Simulation summary

crystal; symmetry; method; m*h (7° off [111]) [m_e]
C9H13Cl3N2O; P-1, #2; r²SCAN+rVV10; 39